Computed values

Compound	Space group	System	Theory	Work function [eV]	experiment
(100) TiCu<sub>2</sub> surface	Cmcm	-	r2SCAN	4.80	-
(103) ScNb<sub>2</sub>Al<sub>4</sub> surface	I4/mmm	-	PBEsol	3.89	-
(10-11) NiAs-type vanadium phosphide surface	-	-	PBEsol	4.01	-
(001) Gd<sub>3</sub>Zn<sub>11</sub> surface	Immm	-	r2SCAN	3.31	-
(112) YNiRh<sub>2</sub>B surface	P4/mmm	spin-restricted	r2SCAN	3.94	-
(100) Mg<sub>6</sub>PtAg<sub>5</sub> surface	Cmmm	-	r2SCAN	4.07	-
ScTi4N6	Cmcm	(154) surface	r2SCAN	3.08	-
YWC2	Pnma	(101) surface	r2SCAN	2.70	-
(010) TbFeSi<sub>2</sub> surface	P2<sub>1</sub>/m	-	r2SCAN	3.98	-
(113) NbW surface	Cmmm	-	r2SCAN+rVV10	4.05	-
(001) La<sub>3</sub>Pt<sub>2</sub>Zn<sub>3</sub> surface	Cmcm	-	r2SCAN	3.51	-
Li3Ag3Sn	P63/m	(10-10) surface	r2SCAN+rVV10	3.68	-
(01-15) Zn<sub>2</sub>Ni<sub>3</sub>SbO<sub>8</sub> surface	R-3m	-	r2SCAN	5.25	-
(231) FeNi<sub>4</sub> surface	I4/m	-	r2SCAN	4.52	FeNi4 (Fm-3m): work function 5 eV
PtSnTe	P213	(100) surface	r2SCAN	4.60	-
(211) B2 LuCd surface	-	-	r2SCAN	3.50	-